DFT results

When the (Ti_{Hf}–O_{i}) defect complex in monoclinic HfO2 in P21/c (minimum-energy configuration at every charge state) is calculated with DD-r²SCAN (remark: not checked against measurements), the defect relaxation volume in charge state -2 at EF = E_VBM is -2.7 Å3, the relaxation volume for q = -2, EF at the CBM is -5.2 Å3, the ∂E^f/∂ε_biax, (001) plane, tensile ε > 0, q = -2, EF = VBM is 118 meV/% and the slope of defect formation energy vs. tensile strain, uniaxial stress along [100], charge -2, Fermi level at the valence band edge is 23 meV/%.
We ran r2SCAN meta-GGA on Al on Si's site in beta-Si3N4 in P63/m (in its lowest form at each charge) (remark: not checked against measurements) and found that its V_rel (q = 0) is 4.8 Å3.
When the (N_{C}–N_{C}) defect complex in cubic diamond (C) (minimum-energy configuration at every charge state) is calculated with r2SCAN meta-GGA, the V_rel (q = 0) is 1.4 Å3, the slope of the defect formation energy versus biaxial strain in the (001) plane (tensile positive) for charge state 0 is -71 meV/%, the minimum ∂E_form/∂ε over orientations, uniaxial tension along [110] with lateral relaxation, charge state 0 is -158 meV/% and the maximum ∂E_form/∂ε over orientations, uniaxial tension along [110] with lateral relaxation, charge state 0 is 88 meV/%.
We ran r²SCAN (VASP) on substitutional Hf on the Si site at the (3,1) single Shockley stacking fault on the (0001) plane in CSi in P63mc (4H, Zhdanov sequence towards the Si face, q = 0) and found that its relaxation volume at a bulk-like site far from the fault plane is 10.1 Å3.
We ran r2SCAN meta-GGA on Mg_{Mo} in molybdenum silicide MoSi2 in I4/mmm and found that its Ω_rel (supercell size: 225 sites) is 6.0 Å3, its nearest defect atom–Si distance is 2.67 Å and its Bader charge of the Mg defect atom is 1.63 e.
When N on O's site next to P on Si's site in alpha-quartz SiO2 in P3221 (in its lowest form at each charge) is calculated with HSE06 hybrid DFT (remark: not checked against measurements), the defect relaxation volume in charge state +1 at EF = E_VBM is -10.1 Å3 and the relaxation volume for q = +1, EF at the CBM is 6.8 Å3.
When interstitial C next to interstitial F in diamond cubic Si in Fd-3m (in its lowest form at each charge) is calculated with DD-r²SCAN, the V_rel (q = 0) is 15.9 Å3, the biaxial strain coefficient of the defect formation energy ((001) plane, tensile positive), lowest value over all orientations, charge state 0 is -199 meV/%, the maximum dE_f/dε over defect orientations for biaxial tensile strain in the (001) plane, charge state 0 is 26 meV/%, the minimum ∂E_form/∂ε over orientations, uniaxial tension along [110] with lateral relaxation, charge state 0 is -118 meV/% and the maximum ∂E_form/∂ε over orientations, uniaxial tension along [110] with lateral relaxation, charge state 0 is 54 meV/%.
When interstitial F in bixbyite In2O3 in Ia-3 (in its lowest form at each charge) is calculated with HSEsol (remark: not checked against measurements), the V_rel (q = 0) is 7.7 Å3.